When tetragonal CuInSiS₄(100) (#82) is calculated with r²SCAN, the surface energy is 0.47 J/m2.
When rhombohedral Ti₄C₃N(01-18) (#166) is calculated with BEEF-vdW, on RPBE's structures, the adsorption energy of O by BEEF-vdW is -0.09 eV.
When orthorhombic MgHf₂N₃ (#62) is calculated with r²SCAN, the density is 10.46 g/cm³, the energy above competing phases is 5 meV/atom, the cohesive energy is 6.57 eV/atom and the states at Fermi level is 0.15 per eV per atom.
When triclinic Cu₂ZnSiTeSe₃(1-11) (#1) is calculated with HSE06, as a correction to r2SCAN+rVV10 (remark: from the mean of two faces 0.8 eV apart; a learned potential puts a cut that couldn't be used 0.11 J/m² lower), the ionisation energy by HSE06 at the most stable face is 6.21 eV and the electron affinity by HSE06 is 4.24 eV.
When monoclinic Hf₃Pd₃Al₂(20-3) (#12) is calculated with r²SCAN, the surface energy is 1.87 J/m2.
We ran r²SCAN on triclinic Pm₁₅YSe₈O₄₈ (#1) and found that its density is 6.53 g/cm³ and its energy above competing phases is 49 meV/atom.
When β-PdZn(110) (#123) is calculated with r2SCAN+rVV10, the surface energy is 1.81 J/m2.
We ran r2SCAN+rVV10 on Li2HgSnTe4 (I-42m) and found that its calculated band gap is 0.86 eV.
We ran RPBE on orthorhombic TiTa₃B₄(001) (#25) and found that its adsorption energy of H by RPBE is -0.883 eV.
When mullite-type Bi₂Ga₄O₉ is calculated with r²SCAN, the density is 7.14 g/cm³, the energy above competing phases is -21 meV/atom and the cohesive energy is 4.61 eV/atom.
When V_Br⁰ in tetragonal Cs₂AuBr₅ (#107) is calculated with r2SCAN+rVV10, the change of the net moment by a vacancy is 0.62 μB.
We ran r²SCAN on monoclinic ZrTe₄ (#11) and found that its volume is 35.8 Å³/atom.
We ran r²SCAN on a dilute Mg impurity in B2 TiFe and found that its heat of solution of Mg on Fe's site is 1.47 eV, its heat of solution of Mg on Fe's site at saturation is 1.47 eV, its change of volume by one atom of Mg on Fe's site is 7.8 Å³ and its binding energy of Mg on Fe's site with a vacancy is -0.38 eV.
We ran r2SCAN+U+rVV10 on orthorhombic MnV₂O₅(010) (#63) and found that its surface energy is 0.89 J/m2.
When tetragonal CaAgBi₂ (#129) is calculated with r2SCAN+rVV10, the density is 8.79 g/cm³, the energy above competing phases is 44 meV/atom, the cohesive energy is 3.05 eV/atom and the states at Fermi level is 0.44 per eV per atom.
We ran r²SCAN on hexagonal Co₃Ni (#194) and found that its volume is 10.6 Å³/atom.